Calculated properties

At the r²SCAN level, intermetallic CaAuAl₆ (space group P4/mmm) shows an interband ε_2 at 0.5 eV of 30, an interband ε_2 at 0.75 eV of 29, an interband ε_2 at 1 eV of 33, an interband ε_2 at 1.25 eV of 30, an interband ε_2 at 1.5 eV of 29 and an interband ε_2 at 2 eV of 24.
According to r²SCAN, CaRuIrGe₂ (calcium ruthenium iridium germanide) (space group I4̄m2) has an interband ε_2 at 0.5 eV of 22, an interband ε_2 at 0.75 eV of 15, an interband ε_2 at 1 eV of 13, an interband ε_2 at 1.25 eV of 18, an interband ε_2 at 1.5 eV of 16 and an interband ε_2 at 2 eV of 17.
At the r2SCAN+rVV10 level, intermetallic Na₄LiBi₅ (space group P4/mmm) shows an interband ε_2 at 3 eV of 1.5 and an interband ε_2 at 5 eV of 3.9.
At the r²SCAN level, Sr2Ag3Zn2 (space group C2/m) shows an interband ε_2 at 3 eV of 6.1 and an interband ε_2 at 5 eV of 3.2.
According to r²SCAN, antiperovskite Gd₃AlC has an interband ε_2 at 3 eV of 12 and an interband ε_2 at 5 eV of 6.9.
At the r²SCAN level, intermetallic BaLaPd₂Zn₂ (space group P3̄m1) shows an interband ε_2 at 0.5 eV of 46, an interband ε_2 at 0.75 eV of 33, an interband ε_2 at 1 eV of 35, an interband ε_2 at 1.25 eV of 25, an interband ε_2 at 1.5 eV of 21 and an interband ε_2 at 2 eV of 10.
At the r²SCAN level, Pd6AuZn5 (space group Immm) shows an interband ε_2 at 0.5 eV of 65, an interband ε_2 at 0.75 eV of 21, an interband ε_2 at 1 eV of 17, an interband ε_2 at 1.25 eV of 16, an interband ε_2 at 1.5 eV of 15 and an interband ε_2 at 2 eV of 13.
At the r²SCAN level, intermetallic Sc₆NbIn₅ (space group Cmmm) shows an interband ε_2 at 0.5 eV of 57, an interband ε_2 at 0.75 eV of 33, an interband ε_2 at 1 eV of 25, an interband ε_2 at 1.25 eV of 25, an interband ε_2 at 1.5 eV of 29 and an interband ε_2 at 2 eV of 21.
At the r²SCAN level, Dy₇Ir₂Te₂ (dysprosium iridium telluride) (space group Imm2) shows an interband ε_2 at 3 eV of 10 and an interband ε_2 at 5 eV of 7.9.
At the r²SCAN level, La₂Cu₄Ga₃Si (lanthanum copper gallium silicide) (space group P4̄m2) shows an interband ε_2 at 0.5 eV of 76, an interband ε_2 at 0.75 eV of 41, an interband ε_2 at 1 eV of 27, an interband ε_2 at 1.25 eV of 16, an interband ε_2 at 1.5 eV of 19 and an interband ε_2 at 2 eV of 15.
According to r2SCAN+rVV10, SrLa₂Te₃ (strontium lanthanum telluride) (space group P3̄m1) has an interband ε_2 at 3 eV of 1.6 and an interband ε_2 at 5 eV of 8.4.
At the r²SCAN level, Ti₆BTe₂ (space group P6̄2m) shows an interband ε_2 at 0.5 eV of 53, an interband ε_2 at 0.75 eV of 46, an interband ε_2 at 1 eV of 39, an interband ε_2 at 1.25 eV of 33, an interband ε_2 at 1.5 eV of 30 and an interband ε_2 at 2 eV of 21.
At the r²SCAN level, SrMgIn (space group Pnma) shows an interband ε_2 at 0.5 eV of 45, an interband ε_2 at 0.75 eV of 28, an interband ε_2 at 1 eV of 29, an interband ε_2 at 1.25 eV of 19, an interband ε_2 at 1.5 eV of 25 and an interband ε_2 at 2 eV of 18.
According to r2SCAN+rVV10, Sr₂AgAuAs₂ (strontium silver gold arsenide) (space group P6̄m2) has an interband ε_2 at 0.5 eV of 6.1, an interband ε_2 at 0.75 eV of 8.0, an interband ε_2 at 1 eV of 6.1, an interband ε_2 at 1.25 eV of 5.7, an interband ε_2 at 1.5 eV of 5.7 and an interband ε_2 at 2 eV of 5.2.
At the r2SCAN+rVV10 level, K₂Sc₂Bi₂Se (potassium scandium bismuth selenide) (space group I4/mmm) shows an interband ε_2 at 0.5 eV of 3.3, an interband ε_2 at 0.75 eV of 2.2, an interband ε_2 at 1 eV of 5.7, an interband ε_2 at 1.25 eV of 9.9, an interband ε_2 at 1.5 eV of 8.4 and an interband ε_2 at 2 eV of 9.9.
At the r²SCAN level, ScRhZn (space group P-62m) shows an interband ε_2 at 0.5 eV of 84, an interband ε_2 at 0.75 eV of 61, an interband ε_2 at 1 eV of 33, an interband ε_2 at 1.25 eV of 34, an interband ε_2 at 1.5 eV of 26 and an interband ε_2 at 2 eV of 13.
According to r²SCAN, ThSiH (space group Cmcm) has an interband ε_2 at 3 eV of 13 and an interband ε_2 at 5 eV of 6.9.
At the r²SCAN level, Sr₂Pd₄AsP₃ (space group P4̄m2) shows an interband ε_2 at 3 eV of 3.6 and an interband ε_2 at 5 eV of 6.2.
At the r²SCAN level, intermetallic Hf₃Rh₂CuZn₃ (space group P6̄2m) shows an interband ε_2 at 3 eV of 14 and an interband ε_2 at 5 eV of 8.4.
At the r²SCAN level, intermetallic Mg₅Zn₃ (space group C2/m) shows an interband ε_2 at 3 eV of 3.8 and an interband ε_2 at 5 eV of 0.98.
According to r²SCAN, YPd₅Si (yttrium palladium silicide) (space group P4/mmm) has an interband ε_2 at 3 eV of 14 and an interband ε_2 at 5 eV of 8.3.
According to r²SCAN, Co3IrGa4 (space group I4/mmm) has an interband ε_2 at 0.5 eV of 29, an interband ε_2 at 0.75 eV of 20, an interband ε_2 at 1 eV of 22, an interband ε_2 at 1.25 eV of 25, an interband ε_2 at 1.5 eV of 22 and an interband ε_2 at 2 eV of 16.
At the r²SCAN level, intermetallic Sr₂Pt₄CuSn₃ (space group P4̄m2) shows an interband ε_2 at 3 eV of 8.0 and an interband ε_2 at 5 eV of 5.5.
According to r²SCAN, MgZr2Ni2 (space group P4/mbm) has an interband ε_2 at 3 eV of 17 and an interband ε_2 at 5 eV of 7.0.
At the r²SCAN level, intermetallic Mg₃ZnGa (space group C2/m) shows an interband ε_2 at 3 eV of 8.3 and an interband ε_2 at 5 eV of 1.8.
At the r²SCAN level, TaAl3 (space group Pmmn) shows an interband ε_2 at 0.5 eV of 20, an interband ε_2 at 0.75 eV of 21, an interband ε_2 at 1 eV of 22, an interband ε_2 at 1.25 eV of 23, an interband ε_2 at 1.5 eV of 24 and an interband ε_2 at 2 eV of 27.
At the r²SCAN level, YPd₄Si (yttrium palladium silicide) (space group Cmmm) shows an interband ε_2 at 3 eV of 9.7 and an interband ε_2 at 5 eV of 5.7.
According to r²SCAN, intermetallic Ni₂IrPt (space group P4/mmm) has an interband ε_2 at 0.5 eV of 208, an interband ε_2 at 0.75 eV of 147, an interband ε_2 at 1 eV of 108, an interband ε_2 at 1.25 eV of 69, an interband ε_2 at 1.5 eV of 46 and an interband ε_2 at 2 eV of 28.
At the r2SCAN+rVV10 level, La6AsP5 (space group C2/m) shows an interband ε_2 at 3 eV of 7.6 and an interband ε_2 at 5 eV of 6.9.
According to r²SCAN, Pd₇GaP₂ (palladium gallium phosphide) (space group I4/mmm) has an interband ε_2 at 0.5 eV of 34, an interband ε_2 at 0.75 eV of 22, an interband ε_2 at 1 eV of 25, an interband ε_2 at 1.25 eV of 43, an interband ε_2 at 1.5 eV of 35 and an interband ε_2 at 2 eV of 22.
According to r²SCAN, La₂TiRh₃As₄ (lanthanum titanium rhodium arsenide) (space group P4̄m2) has an interband ε_2 at 0.5 eV of 45, an interband ε_2 at 0.75 eV of 31, an interband ε_2 at 1 eV of 21, an interband ε_2 at 1.25 eV of 18, an interband ε_2 at 1.5 eV of 20 and an interband ε_2 at 2 eV of 17.
At the r²SCAN level, Cs₂AlU₃O₁₂ (cesium aluminum uranium oxide) (space group R3̄m) shows an interband ε_2 at 3 eV of 1.4 and an interband ε_2 at 5 eV of 2.2.